DFT results

[r2SCAN+rVV10 shifted to the HSE06 gap] C12H10Cu3N36O2 [P-1]: refractive index at long wavelengths = 1.84, electronic permittivity = 3.40, refractive index at 589 nm = 1.89, birefringence at long wavelengths = 0.363, birefringence at 589 nm = 0.388, Abbe number = 26
[r2SCAN+U] TlCdCrF6 [Imma]: net moment = 0.0 μB per atom
[r2SCAN] Pt2Zn [Pnma]: nearest neighbours (Pt–Zn) = 2.64 Å
[r2SCAN] Ca2MgO3 [Immm]: nearest neighbours (Mg–O) = 2.19 Å, nearest neighbours (Ca–O) = 2.29 Å